Computed values

1. GaAl4P5 (space group I-4m2), -0.5% biaxial strain in the (001) plane: PBE (remark: without LO-TO splitting) highest zone-center phonon 471 cm-1
2. NaSr2O6Br (space group Fm-3m), on the lattice of NaSr2O6I: PBEsol mean distance to the nearest neighbour 2.063 Å, mean distance from the Br site to its 6 nearest neighbours 1.804 Å
3. ZnSnPAs (space group I212121): MACE-MPA-0+D3(BJ) (machine-learned potential) (remark: without LO-TO splitting) highest zone-center phonon 324 cm-1
4. Ga4SnO8 (space group C2/m), +4.5% biaxial strain in the (100) plane: PBE lattice constant a 11.96 Å, lattice constant b 3.279 Å, lattice constant c 10.16 Å, density 5.368 g/cm³, mean distance to the nearest neighbour 1.947 Å, shortest distance from O to its first shell of neighbours 1.894 Å
5. Cu6InSn (space group P4/mmm): PBEsol (remark: without LO-TO splitting) highest zone-center phonon 236 cm-1
6. layered LiTiO2, -0.8% uniaxial strain along [1-100]: PBEsol calculated band gap 0.00 eV
7. Be2SnSe6O, two-dimensional (2D) nanosheet: MACE-MPA-0 (machine-learned potential) formation energy -0.31 eV/atom
8. ScAl2InO6 (space group R3): PBE electron effective mass 0.42 m_e